{"formula": "amorphous Sc0.9Ti0.1O1.55 on GaN", "xc": "r²SCAN with hybrid band edges", "remark": "a learned potential made the glass; this method failed a lab check: barrier for electrons", "ΔEc (Sc0.9Ti0.1O1.55 relative to GaN) [eV]": 1.661}
{"formula": "crystalline AlHf gate on alumina", "xc": "r²SCAN", "remark": "a learned potential made the glass; this method failed its lab check", "EWF [eV]": 3.532}
{"formula": "nickel diantimonide/InAlAs2(110) interface", "xc": "r²SCAN", "energy per unit interface area [J m⁻²]": 0.87}
{"formula": "junction between K0.5Na0.5Ta0.25Nb0.75O3 and Ba0.5Pb0.5Ti0.75Ge0.25O3, pseudomorphic on K0.5Na0.5Ta0.25Nb0.75O3(001)", "xc": "a dielectric-dependent hybrid+SOC", "remark": "this method failed a lab check: barrier for electrons", "ΔEc (Ba0.5Pb0.5Ti0.75Ge0.25O3 relative to K0.5Na0.5Ta0.25Nb0.75O3) [eV]": 0.370}
{"formula": "MgO0.61N0.26/silicon stack", "xc": "r²SCAN", "remark": "a learned potential made the glass; this method failed its lab check", "volumetric mass density of the gate dielectric [g/cm3]": 2.766, "insulator ε∞": 3.708}
{"formula": "R-3c Ni3C(10-14) on Fm-3m K2SiF6(110)", "xc": "r²SCAN+rVV10 with HSE06 band edges", "remark": "this method failed a lab check: a barrier's change between two metals on one substrate", "φBn [eV]": 3.79, "φBp [eV]": 6.42}
{"formula": "interfacial Bi_Ge or Bi_Si defect in the Ge/Si(110) heterostructure", "case": "1.59×10¹⁴ per cm²", "xc": "r²SCAN", "energy of the substitutional solute deep inside the Si region, relative to the primary interface site [eV]": 0.01, "energy on the substitutional site in the fifth atomic layer of Si relative to the main interface site [eV]": 0.02, "dopant energy on the Si lattice site in the third Si atomic layer from the interface, relative to the primary interface site [eV]": 0.04, "solute energy relative to the main interface site (Si site, second atomic layer on the Si side) [eV]": 0.07, "energy on the substitutional site in the first atomic layer of Si relative to the main interface site [eV]": 0.09, "energy on the substitutional site in the first atomic layer of Ge relative to the main interface site [eV]": 0.04}
{"formula": "rhombohedral NaInSe2(10-14) on top of cubic zinc selenide (110)", "xc": "r²SCAN+rVV10", "separation work [J m⁻²]": 0.48, "shortest interatomic distance across the interface [Å]": 2.57, "interface dipole barrier [eV]": -1.06}
{"formula": "film of C-type dysprosium oxide (110) on spinel magnesium scandium sulfide (110)", "xc": "r²SCAN+rVV10 with HSE06 band edges", "remark": "4f levels left out", "ΔEv (Dy2O3 relative to MgSc2S4) [eV]": -0.89, "ΔEc (Dy2O3 relative to MgSc2S4) [eV]": 2.00}
{"formula": "film of tetragonal zinc silicon arsenide (100) on tetragonal Ga2AsP(001) [zincblende (100)], coincidence cell 4", "xc": "r²SCAN+rVV10 with dielectric-dependent hybrid r²SCAN band edges", "remark": "not checked against measurements", "ΔEv (ZnSiAs2 relative to Ga2AsP) [eV]": 0.07, "ΔEc (ZnSiAs2 relative to Ga2AsP) [eV]": 0.00}
{"formula": "cubic ZrRh3(100)/cubic magnesium selenide (100) interface", "xc": "r²SCAN+rVV10 with HSE06 band edges", "remark": "this method failed a lab check: a barrier's change between two metals on one substrate", "φBn [eV]": -0.10, "φBp [eV]": 2.64}
{"formula": "tetragonal InGaP2(001) [zincblende (100)] on top of trigonal lanthanum oxysulfide (01-11)", "xc": "r²SCAN+rVV10", "separation work [J m⁻²]": 0.91, "shortest interatomic distance across the interface [Å]": 1.90, "interface dipole barrier [eV]": 1.54}
{"formula": "Fm-3m Ni(110) on P3121 GeO2(10-11)", "xc": "r²SCAN+rVV10", "shortest interatomic distance across the interface [Å]": 1.92, "interface dipole barrier [eV]": -0.78}
{"formula": "cubic ZrIr3(110) on top of silica(100) (P41212)", "xc": "r²SCAN+rVV10", "shortest interatomic distance across the interface [Å]": 1.92}
{"formula": "C15 PrMg2(110) on top of rhombohedral aluminum fluoride (11-20)", "xc": "r²SCAN+rVV10", "shortest interatomic distance across the interface [Å]": 1.98, "interface dipole barrier [eV]": -2.02}
{"formula": "Pm-3m YPt3(100) on C2/c V2Se9(110)", "xc": "r²SCAN+rVV10 with HSE06 band edges", "remark": "this method failed a lab check: a barrier's change between two metals on one substrate", "φBn [eV]": 0.82, "φBp [eV]": 0.71}
{"formula": "crystalline ZrAlC2 on amorphous Al2O3 with 7 O/nm² between them", "xc": "r²SCAN", "remark": "a learned potential made the glass", "work function of the metal surface exposed by separating the interface [eV]": 4.932}
{"formula": "amorphous Ta0.8Dy0.2O1.97N0.22 on 4H-SiC", "xc": "dielectric-dependent PBE0", "remark": "a learned potential made the glass; 4f levels left out", "calculated Eg of the dielectric [eV]": 4.934}
{"formula": "crystalline Mo3YC4 gate on zirconia, with 2 O/nm² at the interface", "xc": "r²SCAN", "remark": "a learned potential made the glass; this method failed its lab check", "EWF [eV]": 3.723}
{"formula": "AlB2-type yttrium disilicide (11-20) on top of orthorhombic Ba2ZnAs2(010)", "xc": "r²SCAN+rVV10", "remark": "this method failed a lab check: work of separation", "separation work [J m⁻²]": 0.74}
{"formula": "TiOs/InAlP2(001) interface", "xc": "r²SCAN with HSE06 band edges", "remark": "this method failed its lab check", "φBn [eV]": 0.97, "φBp [eV]": 1.26}
{"formula": "Pm-3m ZrRu(100) on Pmc21 AlInN2(010) [wurtzite (10-10)]", "xc": "r²SCAN+rVV10", "remark": "this method failed a lab check: work of separation", "separation work [J m⁻²]": 3.13}
{"formula": "Ga in place of Si at the interface of NiSi2(110) on Si(110)", "case": "1.59×10¹⁴ per cm²", "xc": "r²SCAN", "remark": "an idealized interface; this method failed its lab check", "dopant energy on the Si sublattice deep inside NiSi2, relative to the primary interface site [eV]": -0.08}
{"formula": "Tl on 4H-SiC(000-1)", "xc": "r²SCAN", "energy per unit interface area [J m⁻²]": 2.25}